## TiMoGeSi3 (P4mm)
r²SCAN results
crystallographic density D_x: 5.90 g/cm^3
formation energy with respect to competing phases: 152 meV/atom
crystal binding energy relative to isolated atoms: 5.05 eV/atom
DOS at E_F: 0.26 per eV per atom

## Ru6Ag5Zn2Al2Ge3 (P4/mmm)
r²SCAN results
crystallographic density D_x: 9.86 g/cm^3
formation energy with respect to competing phases: 25 meV/atom
crystal binding energy relative to isolated atoms: 4.37 eV/atom
DOS at E_F: 0.47 per eV per atom

## trigonal PaTiU (P-3m1, no. 164)
r²SCAN results
crystallographic density D_x: 14.28 g/cm^3
formation energy with respect to competing phases: 24 meV/atom
DOS at E_F: 0.93 per eV per atom

## orthorhombic B₆IrMo₅ (Amm2, no. 38), spin-paired calculation
r²SCAN results
crystallographic density D_x: 9.91 g/cm^3
crystal binding energy relative to isolated atoms: 6.43 eV/atom
DOS at E_F: 0.412 per eV per atom

## Pb2WO5 (C2/m)
r²SCAN+U results
crystallographic density D_x: 7.98 g/cm^3
formation energy with respect to competing phases: 9 meV/atom

## trigonal BaHf₂N₃ (P-3m1, no. 164)
r²SCAN results
crystallographic density D_x: 10.45 g/cm^3
formation energy with respect to competing phases: 41 meV/atom
crystal binding energy relative to isolated atoms: 6.54 eV/atom
DOS at E_F: 0.19 per eV per atom

## orthorhombic O₉Ta₂Ti₂ (Pmmn, no. 59)
r²SCAN results
crystallographic density D_x: 5.40 g/cm^3
formation energy with respect to competing phases: 36 meV/atom
crystal binding energy relative to isolated atoms: 7.07 eV/atom

## WB (Cmcm)
GGA-PBEsol results
crystallographic density D_x: 15.60 g/cm^3
formation energy with respect to competing phases: 81 meV/atom
DOS at E_F: 0.42 per eV per atom
measured: WB (phase not stated): density 16 g/cm³ (tetragonal)

## Ta3Ir4Al (P4/mmm)
r²SCAN results
crystallographic density D_x: 18.25 g/cm^3
formation energy with respect to competing phases: 6 meV/atom
crystal binding energy relative to isolated atoms: 7.77 eV/atom
DOS at E_F: 0.57 per eV per atom

## hexagonal N₂ScV (P6₃/mmc, no. 194)
r²SCAN results
crystallographic density D_x: 5.31 g/cm^3
formation energy with respect to competing phases: 70 meV/atom
crystal binding energy relative to isolated atoms: 6.27 eV/atom

## tetragonal Co₅Fe₁₁ (P4/mmm, no. 123)
r²SCAN results
crystallographic density D_x: 8.25 g/cm^3
formation energy with respect to competing phases: 4 meV/atom
crystal binding energy relative to isolated atoms: 4.84 eV/atom
DOS at E_F: 0.39 per eV per atom

## TaS3 (P21/m)
vdW-DF3-opt2 results
crystallographic density D_x: 6.42 g/cm^3
formation energy with respect to competing phases: 33 meV/atom
DOS at E_F: 0.24 per eV per atom
measured: TaS3 (phase not stated): density 5.959 g/cm³ (x-ray)